gallium(III) nitride [P63mc, #186], ordered alloy with Al on 1 of 2 Ga sites, wurtzite phase, neutral GaAlN2 cell with P3m1 symmetry, Al ordered in complete (0001) layers, under uniaxial tensile stress along [0001] / r2SCAN / dilatation at 15% applied strain in tension: 12.3 % / dilatation at 16.2% applied strain in tension: 13.6 % / dilatation at 17.5% applied strain in tension: 15.2 %
C [Fd-3m], in biaxial tension in (110), equal strains in the plane, free along its normal / r2SCAN / change in volume when biaxially strained by 12%: 24.5 % / change in volume when biaxially strained by 14%: 28.9 % / change in volume when biaxially strained by 16%: 33.2 % / change in volume when biaxially strained by 18%: 37.6 % / change in volume when biaxially strained by 20%: 41.8 %